r2SCAN+rVV10 gives C12H16CaK2N12O16 [C2/m, monoclinic] a shear modulus μ of 8.0 GPa, a tensile modulus of 22.0 GPa, a Poisson's ratio of 0.38, a volumetric mass density of 2.02 g/cm3, a B of 24.6 GPa and an A^U of 20.

r2SCAN+rVV10 gives BaCuTaS4 [P21/m, monoclinic] an effective electron mass along a* of 0.50 m0, an electron effective mass along b of 1.4 m0 and a me*[001] of 4.5 m0.

r2SCAN+U gives K2TlNpCl6 [P21/c, monoclinic] a cell volume per atom of 33 A^3/atom.

r2SCAN+rVV10 predicts that C2H5IN6PbS [P21/c, monoclinic] has a dE_g/dP of -37.0 meV/GPa, a calculated band gap volume deformation potential of 0.80 eV, a calculated hydrostatic deformation potential of the lowest direct gap (dE/d ln V) of 0.73 eV and a B of 21.6 GPa.

r2SCAN+rVV10 predicts that Cs4HCl2F [P2/m] has a mean Bader atomic volume of cesium of 39.0 Å³, a mean Bader atomic volume of hydrogen of 19.5 Å³, a mean Bader atomic volume of chlorine of 38.1 Å³ and a mean Bader atomic volume of fluorine of 19.4 Å³.

DFT (r2SCAN) predicts that La4MgAl [C2/m, monoclinic] has a number of 5d electrons per lanthanum atom in filled states of 2.4, an EF-referenced center of mass of the occupied La 5d partial DOS of -1.19 eV, a number of 4f electrons per lanthanum atom in filled states of 0.1, an EF-referenced center of mass of the occupied La 4f partial DOS of -0.73 eV, a number of 3p electrons per aluminum atom in filled states of 2.0 and an EF-referenced center of mass of the occupied Al 3p partial DOS of -1.50 eV.

hybrid DFT (HSE06) predicts that Tl2Mn2ZrSe4 [C2/m, monoclinic] has a calculated Eg of 0.1 eV.

DFT (r2SCAN) gives V5Ru6Zn [Cmmm, orthorhombic] a net magnetic moment μ of 0.2 μB per atom.